Calculated properties

RPBE predicts that Si at the bcc Mo Σ13 (510)[001] symmetric tilt boundary (one solute atom per 0.76 nm²) (remark: only its sign in r2SCAN was checked against measurements) has a Rice-Wang change in the work of separation per solute atom (negative if embrittling) (solute at its most stable site on either fracture surface) of -0.66 eV.
DFT-PBEsol gives Ag-doped Σ9 (114)[1-10] symmetric tilt grain boundary of fcc Cu (one solute atom per 1.08 nm²) (remark: only its sign in r2SCAN was checked against measurements) a Rice-Wang change in the work of separation per solute atom (negative if embrittling) (solute at its most stable site on either fracture surface) of -0.23 eV.
RPBE predicts that hcp-Ru STGB (10-12)[1-210] with Ni solute (one solute atom per 0.69 nm²) (remark: only its sign in r2SCAN was checked against measurements) has a Rice-Wang change in the work of separation per solute atom (negative if embrittling) (solute left where the cleavage finds it) of 0.03 eV.